DFT results

## diamond (C), substitutional Pd impurity (Pd_C), charge +2
r2SCAN results
d(Pd–C) for the 4 closest C atoms: 1.85 Å
Pd–C stretching force constant for the 4 nearest C neighbors: 25.1 eV/Å²

## 4H-SiC, Pd substitutional on Si (Pd_Si), 4H polytype, hexagonal (h) Si site, charge -1, 3 unpaired electrons
HSE06 results
remark: its small supercell probably lowers the symmetry; from a small supercell, whose images affect the defect strongly
d(Pd–C) for the 3 closest C atoms: 2.07 Å
Pd–C stretching force constant for the 3 nearest C neighbors: 8.3 eV/Å²
distance between Pd and its 4th closest C neighbour: 2.08 Å
bond-stretching force constant k between Pd and its 4th closest C atom: 7.8 eV/Å²